First-principles data

We ran TASK on a Mo atom occupying a Si lattice site (Mo_Si) in stannite-type Cu2ZnSiTe4 (1 of 5 replaced) and found that its M_tot per cell is 2 μB and its max. atomic spin moment m_s is 2.087 μB.
When a neutral Pt-on-Ge antisite (site 1 of 3) in Ca2Pt3AgGe4 (P-4m2) (30-atom cell) is calculated with HSE06, the density of states N(E) averaged over approximately E_F ± 0.4 eV is 0.385 states/eV per atom.
We ran MS-PBEl on MnNiS4 (C2/m) and found that its density of states N(E) averaged over approximately E_F ± 0.2 eV is 0.240 states/eV per atom, its degree of spin polarisation around E_F is -50.68 % and its max. atomic spin moment m_s is 2.917 μB.
When MoIr2 (I41/amd) is calculated with r2SCAN+SOC, the density of states N(E) averaged over approximately E_F ± 0.4 eV is 0.686 states/eV per atom.
We ran r²SCAN on a neutral Rh vacancy in Y6RhZn (C2/m) (32-atom cell, from the pure elements) and found that its formation energy E_f is 2.25 eV.
When the neutral P vacancy (V_P) in Ge3P4 (P-43m) (28 atoms per supercell) is calculated with SG4, the calculated energy gap between occupied and unoccupied states is 0.000 eV.
We ran r2SCAN+SOC on a Sb atom occupying a Nb lattice site (Sb_Nb) (site 1 of 2) in Nb3CN2 (R32) (1 of 24 replaced) (remark: doubtful: it includes the strain energy of another functional's geometry) and found that its energy of substitution is 6.58 eV.
When the neutral Se vacancy (V_Se) (site 2 of 2) in NbSe2ICl (P-1) (30 atoms per supercell) is calculated with HSE06+D3(BJ), the calculated largest gap near E_F is 1.859 eV and the calculated energy gap between occupied and unoccupied states is 1.859 eV.
When the Pt3Ni4(11-20) surface (R3m) (slab thickness = 6.6 Å) is calculated with WC (remark: doubtful: it includes the strain energy of another functional's geometry), the specific surface energy is 2.63 J/m².
We ran PET-OMat-S (machine-learned potential) on V2RuSi2 (P4/mbm) and found that its bulk modulus B is 184 GPa.
We ran HSE06 on the Ag2GeS2Se(100) surface (Cmc21) (slab thickness = 17.7 Å) and found that its specific surface energy is 0.13 J/m².
We ran r²SCAN on the neutral Ba vacancy (V_Ba) in BaPd2PSb (I4/mmm) (30 atoms per supercell) and found that its density of states N(E) averaged over approximately E_F ± 0.4 eV is 0.438 states/eV per atom.
We ran r2SCAN+D3(BJ) on the Au4In(100) surface (I4/m) (slab thickness = 6.6 Å) (remark: doubtful) and found that its density of states N(E) averaged over approximately E_F ± 0.2 eV is 0.236 states/eV per atom.
We ran HSE06 on the ScSeS(001) surface (C2/m) (slab thickness = 5.0 Å) and found that its CBM depth below vacuum is 3.64 eV.
When neutral Cu on the Sn site (Cu_Sn) (site 1 of 2) in CuGaSn3O8 (Cm) (26-atom supercell, referenced to the pure elements) is calculated with PBEsol, the formation energy E_f is 3.11 eV.
When the (100) surface of Li2MnTeO6 (C2) (7.1 Å film) is calculated with HSE06, the max. atomic spin moment m_s is 2.715 μB.
We ran r²SCAN on the LaTl5S4(100) surface (C2/m) (slab thickness = 16.6 Å) and found that its specific surface energy is 0.09 J/m².
When the La2Pd6B(0001) surface (R-3m) (slab thickness = 10.3 Å) is calculated with HSEsol (remark: doubtful: it includes the strain energy of another functional's geometry), the specific surface energy is 1.04 J/m².
We ran SevenNet-l3i5 (machine-learned potential) on Ba4SrTa4O15 (P-3m1) and found that its bulk modulus B is 116 GPa.
We ran r²SCAN on a Sn atom occupying an As lattice site (Sn_As) in La2Ir4AsP3 (P-4m2) (1 of 4 replaced) and found that its density of states N(E) averaged over approximately E_F ± 0.4 eV is 0.459 states/eV per atom.
When Ru substituting for Si in Mg2SiO4 (Cmc21) (1 in 6) is calculated with WC (remark: doubtful: differences from other cells or methods may come from unequal k-meshes, smearings or other settings), the max. atomic spin moment m_s is 1.315 μB.
When a Zr atom occupying an Y lattice site (Zr_Y) in Y2Pt9Sb (P4/mmm) (1 of 4 replaced) is calculated with SevenNet-l3i5 (machine-learned potential), the energy of substitution is -0.20 eV.
We ran PBEsol on MgCdHgZnS4 (I-4) and found that its ΔH_f is -0.75 eV atom⁻¹.
When the (001) surface of YCoAl2 (Cmcm) (10.5 Å film) is calculated with r²SCAN, the density of states N(E) averaged over approximately E_F ± 0.2 eV is 0.608 states/eV per atom.
We ran LDA on a 2D form of 12H-CdI2 (P-3m1) (thickness of 3 layers) and found that its cleavage energy is 0.20 J/m².
We ran HSE06 on neutral Ba on the Sr site (Ba_Sr) in BaSr2S3 (P-3m1) (24 atoms per supercell) and found that its calculated largest gap near E_F is 3.198 eV and its calculated energy gap between occupied and unoccupied states is 3.198 eV.
We ran r2SCAN+D3(BJ)-ATM on neutral Sb on the P site (Sb_P) (site 6 of 7) in ordered InP0.875Sb0.125 (R3m) (48-atom supercell, referenced to the pure elements) and found that its formation energy E_f is 0.52 eV.
We ran HSE06 on the (110) surface of Ir8Cu (I4/mmm) (17.2 Å film) (remark: doubtful: it includes the strain energy of another functional's geometry) and found that its specific surface energy is 3.20 J/m².
When neutral Mg on the Al site (Mg_Al) in Mg3AlB8 (P6/mmm) (48 atoms per supercell) is calculated with MS2, the density of states N(E) averaged over approximately E_F ± 0.4 eV is 0.174 states/eV per atom.
When Ba2Mg2Au2Si3Ge (C2) is calculated with PET-MAD-S 1.6 (machine-learned potential), the bulk modulus B is 62 GPa.
We ran r²SCAN on a Ni atom occupying a Pt lattice site (Ni_Pt) in La2Pt6PdB (R-3m) (1 of 24 replaced) and found that its lattice parameter a is 5.632 Å, its unit-cell edge length c is 20.36 Å, its avg. dopant–NN distance is 2.022 Å and its change in cell volume per atom is -0.723 %.
We ran PBEsol on Sc11Ti2Cu13O26 (P1) (dopants on mutually distant sites) and found that its M_tot per cell is 2 μB and its max. atomic spin moment m_s is 0.586 μB.